formula  space group  theory  remark  result
Zn$_2$PtBaSi  #107  BLYP  -  volume per atom 23 Å³/atom
RhNaF₆  R3̄, rhombohedral  CHGNet 0.3.0 (machine-learned potential)  without LO-TO splitting  highest-frequency Γ mode without LO–TO splitting 613 1/cm
CdBe4Te5  I-4m2  PBEsol  -  computed smallest valence-to-conduction band gap at the same k-point 1.640 eV
ZrY$_2$O$_3$  #139  HSE06  -  K$_0$ 164 GPa